Computed values

Calculations on Ba2O6TiZr in Fm-3m (under an applied pressure of 20 GPa) with DFT (LDA) yield a volume per atom of 12.1 A^3/atom.